[r2SCAN+rVV10//rev-vdW-DF2] dissociation of adsorbed RuH2 into adsorbed RuH and H on Ru(0001) (remark: the same calculation in rev-vdW-DF2 missed its lab check): activation energy (Ea) relative to the adsorbed reactant state = 0.12 eV
[HSE06] β-gallium sesquioxide (C2/m, no. 12), substitutional arsenic impurity at the oxygen site (As_O), O sublattice position coordinated by 3 Ga atoms, mean separation 1.91 Å, total spin magnetization 0 μB (charge state +3), 1 μB (charge state +2), metastable state of the +3 defect (remark: it has rearranged away from the named sites; one charge is never the lowest (negative U); the host also self-traps holes; from an extrapolated curve; such barriers missed their lab check, and real ones can be far lower): Marcus activation energy for hole capture by the defect in charge state +2 = 0.05 eV
[DD-PBE0 on HSE06 geometries] aluminium nitride (AlN), substitutional carbon impurity at the nitrogen site (C_N), charge +2, spin 1/2, about Cs symmetry, nucleus: Al with 3 N at 1.81 Å and 1 C at 2.00 Å, 2.0 Å from the atom with the most spin (remark: this charge is never the stable one; the ground state is unsure): quadrupole coupling constant CQ(²⁷Al) = 18.6 MHz, spin density integrated over the atom's Voronoi cell = -0.002 electrons
[rev-vdW-DF2//r2SCAN+rVV10] amorphous HfO2 with 6.7 OH/nm², H2O adsorbed on a full inhibitor layer of methoxytrimethylsilane (bound by SiMe3(OMe) + H* → SiC3H9* + CH4O; 2.5 per nm²), 1.19 nm² of surface per supercell (remark: r2SCAN+rVV10 missed its lab check on layers' densities and losses; one patch of a glass that a learned potential made): adsorption energy for molecular (undissociated) adsorption, negative if favorable = -0.85 eV
[r²SCAN] MoSi2 (I4/mmm), slip by 1/2[1-11] on (110), between atomic planes 2.33 Å apart, under 3% tensile strain along the plane's normal, counting the work against that constant stress (remark: not checked against measurements): γ_usf with in-plane atomic positions held fixed and relaxation along the plane normal = 2151 mJ/m², fraction of the full slip at which the generalized stacking fault energy peaks, relaxed only along the normal = 0.27, ideal shear strength (atoms relaxed only normal to the slip plane) = 26.99 GPa
[r2SCAN+rVV10] amorphous Si3N4 surface with 4.3 NH2 nm⁻² and 4.3 NH nm⁻², reaction [CH3O3S]* + Mo(CO)6 → [CH3O3S]Mo(CO)5* + CO at a full inhibitor layer of methanesulfonic acid (bound by MeSO3H + NH2* → CH3SO3* + NH3; 3.4 per nm²), less one molecule per cell,, 1.16 nm² of surface per supercell (remark: not checked against measurements; its edge-sharing tetrahedra may be unusually reactive; one patch of a glass that a learned potential made; the slab has a lower form): transition-state energy referenced to the reactants at infinite separation = 0.91 eV, barrier height measured from the adsorbed state = 1.61 eV, adsorbed-product state energy with respect to the isolated reactants = 0.66 eV, overall energy change of reaction from isolated reactants to isolated products = 0.66 eV
[HSE06 on r2SCAN+rVV10 geometries] non-polar orthorhombic (Pbcn) HfO2 with Mn on 3.12% of the cation sites and compensating vacancies on 1.56% of the O sites, stress-free, one quasi-random Hf31MnO63 cell (remark: not checked against measurements): energy difference from the polar Pca2_1 phase, E − E(Pca2_1) = 14.6 meV per formula unit
[HSE06 on r2SCAN geometries] amorphous oxide with a metal composition of In:Ga:Zn = 1:1:2, Ga atom (bonded to 4 O; 2.84 Å from the defect) at an O vacancy holding one H (charge -1; as H on metal; the missing O was bonded to 2 In and 2 Zn; nearest metals In at 1.7 Å, Zn at 1.9 Å, Zn at 2.0 Å, Zn at 2.6 Å and Zn at 3.3 Å) (remark: such values missed their lab check; a learned potential made the glass; it may ionize in a larger cell; metals trap two of the electrons, and in HSE06 such forms are almost never as stable as charge +1; includes a lasting rearrangement of the glass): quadrupole interaction constant C_Q of the ⁷¹Ga nucleus = -22.1 MHz
[r2SCAN+rVV10] Pca2₁ HfO2 with Gd on 6.25% and Nb on 6.25% of the cation sites, 0 GPa, one Hf28Gd2Nb2O64 quasirandom supercell, spatially uniform +P to −P switching, tetragonal pathway (remark: this method missed its lab check; probably an upper bound; real films switch at far lower fields): Ec,int from the path's maximum slope, forward direction = 14.3 MV/cm, backward-switching intrinsic Ec, from the steepest gradient of the energy–polarization path = 15.6 MV/cm
[transition-state theory on r2SCAN+rVV10] hydroxylated monoclinic-phase ZrO2 (-111), bridging OH site density 4.5 per nm², reaction O-H* + O-Zr(NEtMe)3* → (O)2Zr(NEtMe)2* + HNEtMe (later ligand exchange; following O-H* + Zr(NEtMe)4 → O-Zr(NEtMe)3* + HNEtMe; the grafted Zr is bonded to two O of the surface), slab model with a 1.33 nm² lateral cell (remark: this method missed its lab check on barriers; the products lie above the transition state): common logarithm of the reaction rate constant over the barrier (s⁻¹) at T = 100 °C = -0.8, common logarithm of the reaction rate constant over the barrier (s⁻¹) at T = 200 °C = 2.2, common logarithm of the reaction rate constant over the barrier (s⁻¹) at T = 300 °C = 4.1, common logarithm of the reaction rate constant over the barrier (s⁻¹) at T = 400 °C = 5.5
[optB86b-vdW on r2SCAN geometries] tantalum(IV) carbide (TaC) (Fm-3m, no. 225), substitutional nickel impurity at the carbon site (Ni_C), rich limits from the elemental reference phases or the onset of spontaneous vacancy formation, neglecting secondary compound phases (remark: not checked against measurements): E_sol(Ni), Ta-rich, μ_Ni = E_bulk(Ni) = 1.72 eV, E_sol(Ni), C-rich, μ_Ni = E_bulk(Ni) = 2.31 eV
[r²SCAN] Ca-Ge co-doped wurtzite AlN with 12.5% Ca and 12.5% Ge on the cation sites, unstressed, disorder represented by a single Al36Ca6Ge6N48 quasirandom cell (remark: the same calculation in r2SCAN+rVV10 missed its lab check): electromechanical coupling coefficient k_t² = 5.7 %
[ωB97X-D3(BJ)] gas-phase reaction BBr3 + HI → BBr2I + HBr: d(B-Br) for the reacting bond of reactant 1 = 1.89 Å, MBO(B–Br) for the reacting bond in the first reactant = 1.38, Hirshfeld charge of B in the first reactant = 0.09 e, H–I interatomic distance for the bond undergoing reaction in the second reactant = 1.61 Å, Mayer bond order of the reacting H-I bond in the second reactant = 0.99
[HSE06 on r2SCAN+rVV10 geometries] wurtzite Al0.67Sc0.33N co-doped with Ti on 2.08% of cation sites and C on 2.08% of anion sites, stress-free, single Al31Sc16TiCN47 special quasirandom structure, lowest-barrier path found without constraints for polarization reversal in 48 formula units (remark: not checked against measurements): polarization reversal barrier = 56.1 meV per formula unit
[transition-state theory on rev-vdW-DF2//r2SCAN+rVV10 (no better than guessing on published processes)] bare W(110) versus amorphous Si3N4 with 4.3 NH2 and 4.3 NH per nm², initial uptake of HfCl4 after the inhibitor 1-hexyne (100 Pa; a layer with a one-molecule gap in each cell wherever it stays), precursor at 10 Pa (remark: this method missed its lab check on sticking probabilities; first steps on ideal surfaces, not a film's selectivity; one patch of a glass that a learned potential made; the limits are for a further step that takes 1 s or no time; the slab has a lower form; this approach missed its lab check on selectivity; uptake on Si3N4 may be too high; uptake on W(110) is rough): lower bound on log10 of the ratio of uptake rates, W(110) to Si3N4, at 250 °C = -17.9, lower bound on log10 of the ratio of uptake rates, W(110) to Si3N4, at 350 °C = -17.8, upper limit of the log10 uptake-rate ratio W(110)/Si3N4 at 250 °C = -16.1, upper limit of the log10 uptake-rate ratio W(110)/Si3N4 at 350 °C = -14.2
[ωB97M-V//r2SCAN+rVV10] amorphous SiO2 with 4.1 OH/nm², Mo(CO)6 adsorbed on a full inhibitor layer of 2,2,6,6-tetramethyl-3,5-heptanedione (enol) (bound by Hthd + OH* → C11H19O2* + H2O; 1.4 per nm²), 1.45 nm² of surface per supercell (remark: not checked against measurements; one patch of a glass that a learned potential made; the reference layer relaxed to a lower form; the slab has a lower form): adsorption energy for molecular (undissociated) adsorption, negative if favorable = -0.65 eV
[ωB97M-V/SMD//B3LYP-D4] aqueous F⁻ attack on cluster-modeled low-k organosilicate (Si(OH)2F-CH3) with Si-C bond rupture, 1 M etchant, 3 more waters treated explicitly, associative channel (remark: this method missed its lab check): gas-phase electronic energy component of the Gibbs free energy of activation at 25 °C = 29.5 kJ mol⁻¹, implicit solvation term in ΔG‡ (25 °C) = 75.5 kJ mol⁻¹, zero-point energy contribution to the Gibbs free energy of activation at 25 °C = 5.0 kJ mol⁻¹, thermal enthalpy correction to ΔG‡ (excluding ZPE) at 25 °C = -7.2 kJ mol⁻¹, entropy term (-TΔS) of the free energy barrier at 25 °C = 69.7 kJ mol⁻¹
[rev-vdW-DF2//r2SCAN+rVV10] clean GaAs(110), reaction SiH4(g) → SiH3* + H* (dissociative adsorption; SiH3 goes to the As atom and H to the Ga atom) at two bonded surface atoms (bare Ga and bare As), 1.35 nm² cell (remark: not checked against measurements): binding energy before reaction (negative if bound) = -0.29 eV, overall reaction energy, from the separated reactants to the product = -0.50 eV
[r2SCAN with a full core hole] a-InGaZnO4 at a low density of 5.24 g/cm³, mean spectrum of 8 random O atoms, defect-free, melt-quenched sample 2, broadened by 1 eV, energy scale aligned to the experimental peak of ZnO (remark: such values missed their lab check; a learned potential made the glass): oxygen K-edge XAS onset (0.25 Mb cross-section threshold) = 532.22 eV, O K-edge absorption centroid position in the 528–548 eV window = 538.53 eV, oxygen K-shell absorption peak energy Ep (only peak) = 534.8 eV
[scalar-relativistic PBE0] an isolated pair of neutral Ba and Ta atoms, lowest electronic state found, relative to the separate atoms (remark: not checked against measurements; lacks spin-orbit coupling, which matters here): interatomic potential at 2 Å = 3.315 eV, interatomic potential at 2.2 Å = 0.521 eV, interatomic potential at 2.4 Å = -0.725 eV, interatomic potential at 2.6 Å = -1.256 eV
[r²SCAN] rutile tin(IV) oxide, substitutional carbon impurity at the oxygen site (C_O), lowest-energy configuration for each charge state (remark: not checked against measurements): (2+/-) charge transition level above the VBM = 1.52 eV, pressure derivative of the (+2/-1) level position above the valence-band maximum = 5 meV/GPa, rate of change with pressure of EC − ET for the (+2/-1) level = 49 meV/GPa
[r²SCAN] niobium monoarsenide (NbAs) (I4_1md, no. 109), freestanding 0.52 nm (100) film, 3-atomic-layer film with current flowing along [010] at 300 K (remark: not checked against measurements; magnetic here, unlike the bulk, perhaps spuriously): width-normalised ballistic conductance for a chemical potential shift of -0.2 eV = 3.65 G₀/nm, width-normalised ballistic conductance for a chemical potential shift of -0.1 eV = 3.13 G₀/nm, width-normalised ballistic conductance for a chemical potential shift of +0.1 eV = 2.44 G₀/nm, width-normalised ballistic conductance for a chemical potential shift of +0.2 eV = 2.61 G₀/nm
[r²SCAN] zinc-blende Al0.67Sc0.33N doped with 12.5% Be on the cation sublattice and compensated by 4.17% vacancies on the N sublattice, unstressed, disorder represented by a single Al26Sc16Be6N46 quasirandom cell (remark: not checked against measurements): a = 4.513 Å
[r2SCAN on r2SCAN+rVV10 geometries] Si(100)-(2×1) with two H atoms per dimer, one at each end, Zr atom (bonded to 4 Cl and H) of intact adsorbed ZrCl4, surface concentration Γ = 0.85 nm⁻²: Bader charge on Zr in the ground state = 2.32 e